Calculated properties

N-on-O substitution at the (101) wall between head-to-tail 90° domains in tetragonal PbTiO₃, defect at (0.5, 0, 0.5) in the nonpolar prototype cell, charge -1, areal density on the wall of 1 per 89 Å²
functional: r2SCAN+rVV10
remark: not checked against measurements; a lower bound
barrier for the same area of wall without the defect: 0.043 eV

Ta in place of Hf at the 180° domain wall on (100) in polar orthorhombic (Pca21) HfO2, with the tetragonal pattern reversed and the polar layers in register, charge +1, defect at (0, 0, 0) of the non-polar parent's cell, one defect per 51 Å² of wall, wall moving with oxygen crossing the cation plane
functional: LDA on r2SCAN+rVV10 geometries
remark: not checked against measurements
barrier for the same area of wall without the defect: 0.124 eV

Gd in place of Hf paired with a vacancy of O at the 180° domain wall on (100) in polar orthorhombic (Pca21) HfO2, with the tetragonal pattern reversed and the polar layers in register, charge +1, defect at (0, 0, 0) and (0.25, -0.25, 0.25) of the non-polar parent's cell, 3-fold O site, one defect per 51 Å² of wall, wall moving with oxygen crossing the cation plane
functional: HSE06 on r2SCAN+rVV10 geometries
remark: not checked against measurements
barrier for the same area of wall without the defect: 0.097 eV

Fe_Zn at the 180° (213̄0) domain wall in wurtzite ZnO, IDB* inversion domain boundary, kinks every 2½ unit cells, wall step by motion of these kinks, defect charge +1, 1 defect per 89 Å² of wall
functional: PBEsol on r2SCAN+rVV10 geometries
remark: not checked against measurements
barrier for the same area of wall without the defect: 0.482 eV